Computed values

When C36 TiCr2 in P63/mmc (r2SCAN structure) is calculated with DFT (PBEsol), the G/A (ballistic) across (0001) is 0.421 ×10¹⁵ S/m², the G/A (ballistic) across (10-10) is 0.467 ×10¹⁵ S/m², the G/A (ballistic) across (11-20) is 0.472 ×10¹⁵ S/m² and the G/A (ballistic) across (10-11) is 0.473 ×10¹⁵ S/m². When KCu4Sb2 in R-3m (r2SCAN structure) is calculated with DFT (r2SCAN), the G/A (ballistic) across (0001) is 0.0233 ×10¹⁵ S/m², the G/A (ballistic) across (10-10) is 0.428 ×10¹⁵ S/m², the G/A (ballistic) across (11-20) is 0.408 ×10¹⁵ S/m² and the G/A (ballistic) across (10-11) is 0.424 ×10¹⁵ S/m². We ran DFT (r2SCAN) on Pt2In3 in P-3m1, #164 (geometry optimized at the r²SCAN level) and found that its G/A (ballistic) across (0001) is 0.310 ×10¹⁵ S/m², its G/A (ballistic) across (10-10) is 0.447 ×10¹⁵ S/m², its G/A (ballistic) across (11-20) is 0.437 ×10¹⁵ S/m² and its G/A (ballistic) across (10-11) is 0.415 ×10¹⁵ S/m². We ran LAK on AuPb2 in I4/mcm, #140 (geometry optimized at the r²SCAN level) and found that its G/A (ballistic) across (001) is 0.469 ×10¹⁵ S/m², its G/A (ballistic) across (100) is 0.505 ×10¹⁵ S/m², its G/A (ballistic) across (110) is 0.526 ×10¹⁵ S/m², its G/A (ballistic) across (101) is 0.482 ×10¹⁵ S/m² and its G/A (ballistic) across (111) is 0.501 ×10¹⁵ S/m². We ran DFT (PBEsol) on Lu5Au2Te2 in Cmce, #64 (r2SCAN-relaxed structure, b < c < a) (remark: without dispersion, so weakly bound layers or chains may lie too far apart) and found that its G/A (ballistic) across (001) is 0.303 ×10¹⁵ S/m², its G/A (ballistic) across (100) is 0.153 ×10¹⁵ S/m², its G/A (ballistic) across (010) is 0.243 ×10¹⁵ S/m², its G/A (ballistic) across (110) is 0.230 ×10¹⁵ S/m², its G/A (ballistic) across (101) is 0.276 ×10¹⁵ S/m² and its G/A (ballistic) across (011) is 0.270 ×10¹⁵ S/m². When LiCo6Ge6 in P6/mmm, #191 (geometry optimized at the r²SCAN level) is calculated with DFT (r2SCAN), the G/A (ballistic) across (0001) is 0.814 ×10¹⁵ S/m², the G/A (ballistic) across (10-10) is 0.249 ×10¹⁵ S/m², the G/A (ballistic) across (11-20) is 0.251 ×10¹⁵ S/m² and the G/A (ballistic) across (10-11) is 0.475 ×10¹⁵ S/m². When Heusler Ni2HfAl in Fm-3m is calculated with DFT (PBEsol) (remark: not checked against measurements), the G/A (ballistic) across (001) is 0.707 ×10¹⁵ S/m², the G/A (ballistic) across (110) is 0.806 ×10¹⁵ S/m², the G/A (ballistic) across (111) is 0.873 ×10¹⁵ S/m² and the orientation-averaged ballistic conductance per unit area is 0.808 ×10¹⁵ S/m². When Ta3Be2 in P4/mbm, #127 is calculated with TASK (remark: not checked against measurements), the G/A (ballistic) across (001) is 0.966 ×10¹⁵ S/m², the G/A (ballistic) across (100) is 0.689 ×10¹⁵ S/m², the G/A (ballistic) across (110) is 0.659 ×10¹⁵ S/m², the G/A (ballistic) across (101) is 0.926 ×10¹⁵ S/m², the G/A (ballistic) across (111) is 0.888 ×10¹⁵ S/m² and the orientation-averaged ballistic conductance per unit area is 0.788 ×10¹⁵ S/m².